Simulation summary

* aluminum antimonide AlSb, (1 1 0)-oriented surface, film 6.6 angstroms in thickness: PBE E_surf 0.57 J m⁻²